{"compound": "hexagonal In4 Ir2 Y3", "space_group": "P6̄", "method": "r2SCAN", "elastic constant (C11) [GPa]": 146, "elastic constant (C12) [GPa]": 60.4, "elastic constant (C13) [GPa]": 79.3, "elastic constant (C33) [GPa]": 118, "elastic constant (C44) [GPa]": 59.0}
{"compound": "triclinic Ba1 Co4 O12 Sr3", "space_group": "P1", "method": "r²SCAN+U", "elastic constant (C24) [GPa]": -0.7, "elastic constant (C25) [GPa]": -3.5, "elastic constant (C26) [GPa]": 0.8, "elastic constant (C34) [GPa]": 0.3, "elastic constant (C35) [GPa]": 0.4, "elastic constant (C36) [GPa]": -0.3}
{"compound": "C14 Laves phase Mg₂Cu₃Si", "method": "r2SCAN", "elastic constant (C11) [GPa]": 213, "elastic constant (C12) [GPa]": 62.3, "elastic constant (C13) [GPa]": 50.8, "elastic constant (C33) [GPa]": 234, "elastic constant (C44) [GPa]": 62.0}
{"compound": "tetragonal Sb1 Sr1 Y1", "space_group": "I4/mmm", "method": "r²SCAN+rVV10", "elastic constant (C11) [GPa]": 67.8, "elastic constant (C12) [GPa]": 23.3, "elastic constant (C13) [GPa]": 28.2, "elastic constant (C33) [GPa]": 86.6, "elastic constant (C44) [GPa]": 24.3, "elastic constant (C66) [GPa]": 37.8}
{"compound": "monoclinic Si4 Ti3 U2", "space_group": "P2₁/c", "method": "r2SCAN", "elastic constant (C44) [GPa]": 72.5, "elastic constant (C55) [GPa]": 73.4, "elastic constant (C66) [GPa]": 80.9, "elastic constant (C15) [GPa]": -24.0, "elastic constant (C25) [GPa]": -8.2, "elastic constant (C35) [GPa]": -6.5}
{"compound": "orthorhombic Al3 Ti3 V2", "space_group": "Immm", "method": "r2SCAN", "elastic constant (C11) [GPa]": 144, "elastic constant (C12) [GPa]": 113, "elastic constant (C13) [GPa]": 98.8, "elastic constant (C22) [GPa]": 243, "elastic constant (C23) [GPa]": 16.1, "elastic constant (C33) [GPa]": 224}
{"compound": "La4MgMo2O12", "space_group": "P-1", "method": "r²SCAN+U", "elastic constant (C24) [GPa]": -10.8, "elastic constant (C25) [GPa]": 9.8, "elastic constant (C26) [GPa]": -2.3, "elastic constant (C34) [GPa]": -2.3, "elastic constant (C35) [GPa]": 5.2, "elastic constant (C36) [GPa]": -0.7}
{"compound": "Mn2Pd6Cu", "space_group": "P42/mnm", "method": "r2SCAN", "elastic constant (C11) [GPa]": 265, "elastic constant (C12) [GPa]": 82.0, "elastic constant (C13) [GPa]": 138, "elastic constant (C33) [GPa]": 199, "elastic constant (C44) [GPa]": 82.5, "elastic constant (C66) [GPa]": 26.9}
{"compound": "beta1-Mg₃In", "method": "r2SCAN", "elastic constant (C11) [GPa]": 69.3, "elastic constant (C12) [GPa]": 32.8, "elastic constant (C13) [GPa]": 31.5, "elastic constant (C33) [GPa]": 73.6, "elastic constant (C44) [GPa]": 21.2, "elastic constant (C14) [GPa]": -1.4}
{"compound": "hexagonal P1 Ta1", "space_group": "P6̄m2", "method": "r2SCAN", "elastic constant (C11) [GPa]": 308, "elastic constant (C12) [GPa]": 122, "elastic constant (C13) [GPa]": 161, "elastic constant (C33) [GPa]": 446, "elastic constant (C44) [GPa]": 204}
{"compound": "triclinic Al3 Ca8 Fe5 O20", "space_group": "P1", "method": "r²SCAN+U", "elastic constant (C44) [GPa]": 74.9, "elastic constant (C55) [GPa]": 66.0, "elastic constant (C66) [GPa]": 84.1, "elastic constant (C14) [GPa]": 23.2, "elastic constant (C15) [GPa]": 0.3, "elastic constant (C16) [GPa]": 0.7}
{"compound": "MgInBi", "space_group": "F-43m", "method": "r²SCAN+rVV10", "elastic constant (C11) [GPa]": 75.4, "elastic constant (C12) [GPa]": 23.7, "elastic constant (C44) [GPa]": 5.1}